Computed values

At the PET-OMat-S+D3(BJ) (machine-learned potential) level, HfSe6SnZr in P3m1, #156 (-1% isotropic strain within the (0001) plane) shows a volume of 24.5 Å³/atom. According to SevenNet-l3i5+D3(BJ) (machine-learned potential), BLiO4Pb in I-4, #82 has a lowest optical phonon at the zone centre (negative if imaginary) of 157.9 cm⁻¹. At the GGA-PBEsol level, CuPt-ordered GaAlAs2 in R3m shows a lowest optical phonon at the zone centre (negative if imaginary) of 62.66 cm⁻¹. At the GGA-PBE level, La4HfZr2O12 in R-3 (+2% uniaxial strain along [11-20]) shows a hole mass (harmonic mean over directions) of 1.099 m_e. At the SevenNet-l3i5 (machine-learned potential) level, AlInMgO4 in R3m, #160 shows a formation energy of -2.40 eV/atom. At the GGA-PBE level, Ru4GeSi in P-6m2 shows a magnetic moment of 0.28 μB/atom. At the r2SCAN meta-GGA level, AlAs4BIn2 in Cm, #8 shows a density of 5.125 g/cm³, a mean distance to the nearest neighbour of 2.327 Å, a lattice constant a of 14.73 Å, a lattice constant b of 3.977 Å, a lattice constant c of 6.995 Å and a β of the conventional cell of 116.2 °. According to GGA-PBEsol, zinc blende iron mononitride (uniaxial strain ε = -0.8% along [110]) has a density of 6.389 g/cm³, a mean distance to the nearest neighbour of 1.805 Å, a shortest distance from Fe to its first shell of neighbours of 1.805 Å, a longest distance from Fe to its first shell of neighbours of 1.808 Å and a mean transverse strain of 0.298 %. At the PBE+U level, Mn3SnP4O16 in Pm shows a magnetic moment of 0.54 μB/atom. At the HSE06@PBE level, AsSSe2Tl3 in Cm, #8 shows a theoretical band gap of 0.78 eV. At the MS2 level, CoGeRuSi in P4mm, #99 shows a density of states within about 0.2 eV of the Fermi level of 0.503 states/eV per atom and a mean Fermi velocity of 2.957 10⁵ m/s. According to r2SCAN meta-GGA, a two-dimensional crystal of GeSc2SeTe3 (remark: doubtful) has a work function of 5.02 eV.